First-principles data

DFT-r2SCAN run on Au2MoTa [Pmmm], same cell size and shape as TaMoIr2 finished: mean density of states in a window of roughly ±0.2 eV centred on EF = 0.836 states/eV per atom, avg. Fermi velocity vF = 3.851 10⁵ m/s, directionally averaged bare plasma frequency = 5.718 eV, ⟨ρλ⟩ (orientational average) = 7.920 10⁻¹⁶ Ω m²
HSE12 run on Zr3Y [P4/mmm] finished: mean density of states in a window of roughly ±0.2 eV centred on EF = 0.606 states/eV per atom, avg. Fermi velocity vF = 3.687 10⁵ m/s
optB86b-vdW run on Pd3Ti3GeSi2 [P-62m] finished: mean density of states in a window of roughly ±0.2 eV centred on EF = 0.570 states/eV per atom
DFT-r2SCAN run on ordered Sn0.5Ge0.5 [P6_3mc], uniaxial [0001] strain of -0.5% finished: mean density of states in a window of roughly ±0.2 eV centred on EF = 0.022 states/eV per atom, strain energy Es = 0.336 meV atom⁻¹, σ_uniaxial (tensile > 0) = -0.616 GPa
DFT-HSE06 run on MnPt3Fe2 [C2/m] (remark: not the ground state) finished: mean density of states in a window of roughly ±0.2 eV centred on EF = 0.295 states/eV per atom, electron spin polarization in an energy window around EF = -40.19 %, highest spin moment of any atom = 4.322 μ_B
DFT-HSE06 run on SnGe2C [R3m], (0001) in-plane biaxial strain of -1% finished: mean density of states in a window of roughly ±0.2 eV centred on EF = 0.020 states/eV per atom
DFT-r2SCAN run on WNbCN [Pmma], on the lattice of TaNbCN finished: mean density of states in a window of roughly ±0.2 eV centred on EF = 0.245 states/eV per atom
DFT-PBEsol run on Mn3Ir3CrV [P-6m2], uniaxial [11-20] strain of -2% finished: mean density of states in a window of roughly ±0.2 eV centred on EF = 1.261 states/eV per atom, strain energy Es = 7.199 meV atom⁻¹, σ_uniaxial (tensile > 0) = -9.720 GPa
DFT-PBEsol run on Al7Ti [P2/m] (remark: doubtful) finished: mean density of states in a window of roughly ±0.2 eV centred on EF = 0.513 states/eV per atom
DFT-PBEsol run on hcp gold [P6_3/mmc], +1% strain along the [11-20] axis, no transverse cell relaxation finished: mean density of states in a window of roughly ±0.2 eV centred on EF = 0.300 states/eV per atom, avg. Fermi velocity vF = 12.83 10⁵ m/s
DFT-HSE06 run on In3Rh2 [P-3m1] finished: mean density of states in a window of roughly ±0.2 eV centred on EF = 0.523 states/eV per atom
DFT-HSE06 run on CaLaCu4 [Imm2], on the lattice of CaLaAu4 finished: mean density of states in a window of roughly ±0.2 eV centred on EF = 0.519 states/eV per atom
r²SCAN+SOC run on InAg3Sr2 [Cm], at a pressure of 2 GPa finished: mean density of states in a window of roughly ±0.2 eV centred on EF = 0.559 states/eV per atom
TM run on TiHfSSe3 [P3m1], at 0.5 GPa finished: mean density of states in a window of roughly ±0.2 eV centred on EF = 0.132 states/eV per atom
DFT (LDA) run on Zn2LaBaSi2 [P-3m1] finished: mean density of states in a window of roughly ±0.2 eV centred on EF = 0.617 states/eV per atom
r²SCAN+D3(BJ) run on InGa2PSb2 [P3m1] finished: mean density of states in a window of roughly ±0.2 eV centred on EF = 0.074 states/eV per atom
rMS-RPBEl run on GaCuZr4C2 [P-6m2], same cell size and shape as Ti4CuGaC2 finished: mean density of states in a window of roughly ±0.2 eV centred on EF = 0.431 states/eV per atom
DFT-HSE06 run on PtLaSi3 [I4mm] finished: mean density of states in a window of roughly ±0.2 eV centred on EF = 0.209 states/eV per atom
DFT-r2SCAN run on UCu3O4 [I4/mmm] (remark: doubtful) finished: mean density of states in a window of roughly ±0.2 eV centred on EF = 0.111 states/eV per atom, electron spin polarization in an energy window around EF = 60.05 %
OFR2 run on AgSr2 [Pnnm], at a pressure of 4 GPa finished: mean density of states in a window of roughly ±0.2 eV centred on EF = 0.743 states/eV per atom
DFT-HSE06 run on LaPt2Al2 [I4/mmm] finished: mean density of states in a window of roughly ±0.2 eV centred on EF = 0.539 states/eV per atom
DFT (LDA) run on TiZn2Ge [P4/mmm], on the lattice of HfZn2Ge finished: mean density of states in a window of roughly ±0.2 eV centred on EF = 0.378 states/eV per atom, avg. Fermi velocity vF = 5.647 10⁵ m/s
HISS+SOC run on NbIrGe [P-6m2] finished: mean density of states in a window of roughly ±0.2 eV centred on EF = 0.218 states/eV per atom, avg. Fermi velocity vF = 5.459 10⁵ m/s
WC run on GaCo3Sc2 [R-3m], at a pressure of 10 GPa finished: mean density of states in a window of roughly ±0.2 eV centred on EF = 1.104 states/eV per atom